First-principles data

We ran r2SCAN+rVV10+SOC on trigonal LaYZn2In2 in No. 164 and found that its density of states within about 0.2 eV of the Fermi level is 0.519 states/eV per atom. We ran PBEsol on a (010)-oriented orthorhombic Pd5NiGeSi2 surface in No. 38 (11.3 Å thick) and found that its density of states within about 0.2 eV of the Fermi level is 0.267 states/eV per atom. When a (10-10)-oriented trigonal CoPt2Ni3 surface in No. 164 (4.6 Å thick) is calculated with HSE12s, the density of states within about 0.2 eV of the Fermi level is 0.279 states/eV per atom and the spin polarisation near the Fermi level is -1.70 %. When tetragonal Y5Ag in No. 123 is calculated with HSE06, the density of states within about 0.2 eV of the Fermi level is 1.280 states/eV per atom. When tetragonal Hf4TiN5 in No. 87 is calculated with vdW-DF3-opt2, the density of states within about 0.2 eV of the Fermi level is 0.371 states/eV per atom. When a (11-20)-oriented hexagonal TiAuAl surface in No. 194 (6.6 Å thick) is calculated with PBEsol, the density of states within about 0.2 eV of the Fermi level is 0.946 states/eV per atom. We ran HSE06 on a (100)-oriented tetragonal TiVAs surface in No. 129 (10.6 Å thick) and found that its density of states within about 0.2 eV of the Fermi level is 0.385 states/eV per atom. When tetragonal VCoPtPd in No. 119 is calculated with PBEsol+SOC (remark: doubtful), the density of states within about 0.2 eV of the Fermi level is 1.004 states/eV per atom, the largest spin moment on one atom is 1.027 μB and the largest orbital moment on one atom, in size is 0.041 μB. We ran r2SCAN+D3(BJ) on a (101)-oriented rutile IrO2 surface (10.3 Å thick) and found that its density of states within about 0.2 eV of the Fermi level is 0.506 states/eV per atom. When trigonal RhNi2Te6 in No. 162 is calculated with optPBE-vdW, the density of states within about 0.2 eV of the Fermi level is 0.454 states/eV per atom. When a two-dimensional crystal of rhombohedral Hf2TaSe6 in No. 148 (number of layers: 4) is calculated with r2SCAN+D3(BJ), the density of states within about 0.2 eV of the Fermi level is 0.407 states/eV per atom. We ran SG4 on a (110)-oriented monoclinic Sc2Pd2Ge surface in No. 15 (9.5 Å thick) and found that its density of states within about 0.2 eV of the Fermi level is 0.689 states/eV per atom. We ran PBEsol on the (100) surface of TiAg4 in I4/m (6.4 Å film) and found that its density of states within about 0.2 eV of the Fermi level is 0.984 states/eV per atom. We ran rMS-RPBEl on Ca2Pd2Ge in C2/c and found that its density of states within about 0.2 eV of the Fermi level is 0.496 states/eV per atom. When a (0001) film of Fe2Co3 (about 8 Å thick ({111} on the underlying cubic axes)) is calculated with PBEsol+SOC, the density of states within about 0.2 eV of the Fermi level is 0.909 states/eV per atom, the largest spin moment on one atom is 2.645 μB and the largest orbital moment on one atom, in size is 0.078 μB. We ran PBEsol on a (110)-oriented tetragonal ScNi2Zn surface in No. 123 (8.8 Å thick) and found that its density of states within about 0.2 eV of the Fermi level is 0.471 states/eV per atom.